formula & symmetry & case & functional & remark & result \\
\hline
trigonal Al2ScLaO6 & P-3m1 & - & GW (G0W0@r2SCAN) & - & theoretical band gap 5.54 eV \\
hexagonal CdTi4SiC2 & P-6m2 & - & HISS & - & density of states within about 0.2 eV of the Fermi level 0.290 states/eV per atom \\
tetragonal Au2Hf & I4/mmm & - & SevenNet-l3i5 (machine-learned potential) & without LO-TO splitting & highest zone-center phonon 133 cm-1 \\
monoclinic HfSn2F8 & C2/m & - & DSH & - & theoretical smallest direct gap 6.829 eV \\
orthorhombic cesium lead tribromide & - & -1.5% biaxial (010) strain at constant perpendicular cell length & r2SCAN+rVV10 & - & theoretical smallest direct gap 3.321 eV \\
rhombohedral C6H18B3Cl6N3Ge3 & R3c & - & HSE06+D3(BJ) & - & lowest optical phonon at the zone centre (negative if imaginary) 31.82 cm⁻¹ \\
rhombohedral In5N2PAs2 & R3m & - & PBEsol & - & density of states within about 0.2 eV of the Fermi level 0.086 states/eV per atom \\
monoclinic Hg4CdZnS2Se4 & Cm & +4.5% isotropic strain within the (100) plane & PET-MAD-S 1.6 (machine-learned potential) & - & volume 28.2 Å³/atom \\
tetragonal Co4Ba4SiGe3 & I4mm & +1% isotropic strain within the (001) plane & optB88-vdW & - & density of states within about 0.4 eV of the Fermi level 0.800 states/eV per atom \\
HfZrTiTe6 & Cm & - & HSE06+D3(BJ) & - & theoretical band gap 0.00 eV \\
ThSi2-type YSi2 & I41/amd & - & HSE06 & - & density of states within about 0.2 eV of the Fermi level 0.270 states/eV per atom \\
rhombohedral germanium carbide & R3m & - & r²SCAN & - & volume 11.9 Å³/atom \\